Computed values

| crystal | space group | system | theory | result |
|---|---|---|---|---|
| Sc3BiC | R-3m | - | HSE06 hybrid DFT | volume 19 Å³ per atom |
| CdZrF6 | Fm-3m | (001) surface, 16.9 Å film | DFT (PBEsol) | ionization potential 9.8 eV |
| K2V2H3FCl4 | Fmmm | - | DFT (PBEsol) | mean distance from H to its 2 nearest neighbours 1.824 Å |
| PdAuAgIn | I-4m2 | Pt_Pd, 1 in 8 | HSE06 hybrid DFT | substitution energy 0.3 eV |
| (11-20)-oriented ZrGe2O6 surface | P-31m | 9.8 Å film | r2SCAN meta-GGA | ionization potential 7.9 eV |
| ZnGa2SnN4 | Pmm2 | N_i[0], 32-atom cell | r2SCAN meta-GGA | largest shift of a host atom 0.715 Å |
| Ta2MoN3 | P-62m | - | r2SCAN meta-GGA | density of states within about 0.4 eV of the Fermi level 0.528 states/eV per atom |
| MgCo | Fd-3m | Co_i[0], 24-atom cell | DFT (PBEsol) | density of states within about 0.4 eV of the Fermi level 0.991 states/eV per atom; spin polarisation near the Fermi level -43.46 %; net spin moment of the cell 13.51 μB; largest spin moment on one atom 1.497 μB |
| HfNb2Te6 | C2/m | two-dimensional (2D) nanosheet, 2 layers | rVV10 | density of states within about 0.2 eV of the Fermi level 0.672 states/eV per atom |
| Ti2Ta2Ru3Cu | R3m | V_Ti[0] (next to 3 Cu and 5 Ru), 32-atom cell | r2SCAN+D3(BJ)-ATM | density of states within about 0.4 eV of the Fermi level 0.477 states/eV per atom |
| ZrRuAl | Cmcm | V_Ru[0], 36-atom cell | DFT (PBEsol) | density of states within about 0.4 eV of the Fermi level 0.631 states/eV per atom |
| (010)-oriented BiMnSe3 surface | P2_1/m | 7.3 Å film | MS1 | net magnetic moment 0.6 μB per atom |
| Mg2CdZnO4 | I-42m | - | r2SCAN+D3(BJ)-ATM | mean electron effective mass 0.28 electron masses |
| (100)-oriented CoCu5Al surface | I4mm | 3.9 Å film | r2SCAN meta-GGA | work function 4.3 eV |
| Pb7S2Se5 | C2/m | P_S, 1 in 6 | PET-MAD-S 1.6 (machine-learned potential) | substitution energy 1.4 eV |
| α-PbO2-type MnF2 | - | Co_Mn, 1 in 8 | DFT (PBEsol) | net spin moment of the cell 2 μB; largest spin moment on one atom 4.271 μB |